Simulation summary

- tetragonal Co2CaSi2 [#139]: r²SCAN magnetization M 0.0 Bohr magnetons per atom
- NaCN2H [Pbcm]: r²SCAN magnetization M 0.0 Bohr magnetons per atom
- orthorhombic Al5Pt3Sr2 [#72]: r²SCAN magnetization M 0.0 Bohr magnetons per atom
- monoclinic Ti7Ba16GeSe32 [#8]: HSEsol magnetization M 0.0 Bohr magnetons per atom
- Ba8Sr7Bi8In8VO48 [P1]: GGA-PBEsol (remark: the magnetic order is undecided) magnetization M 0.0 Bohr magnetons per atom
- monoclinic Al8Mo3 [#12]: r²SCAN magnetization M 0.0 Bohr magnetons per atom
- monoclinic ZnRb2GeTe4 [#15]: HSE magnetization M 0.0 Bohr magnetons per atom
- triclinic NiGa7B8F32 [#1]: r²SCAN (remark: the magnetic order is undecided) magnetization M 0.0 Bohr magnetons per atom